Simulation summary

r²SCAN predicts that La2O in Fd-3m has a net spin moment of 0.4 μB/atom. r²SCAN predicts that SrCu2S2 in I41/amd has a net spin moment of 0.0 μB/atom. r²SCAN+D4 predicts that Bi4Se3S3 in Pmc21 has a net spin moment of 0.0 μB/atom. r²SCAN gives V3C2 in Cmcm a net spin moment of 0.0 μB/atom. r²SCAN gives Sr4Al6O12Te in I-43m a net spin moment of 0.0 μB/atom. r²SCAN predicts that Zr5MoZn4 in P4/mmm has a net spin moment of 0.0 μB/atom. r²SCAN+rVV10 gives Te4Ti5 in I4/m a net spin moment of 0.0 μB/atom. r²SCAN predicts that Ca3TeO6 in P21/c has a net spin moment of 0.0 μB/atom. r²SCAN predicts that AuTl2 in I4/mcm has a net spin moment of 0.0 μB/atom. r²SCAN gives La2O7Zr2 in Fd-3m a net spin moment of 0.0 μB/atom. r²SCAN predicts that Zr4MnCu in P4/mmm has a net spin moment of 0.6 μB/atom. r²SCAN predicts that ScZr2In in P4/mmm has a net spin moment of 0.0 μB/atom.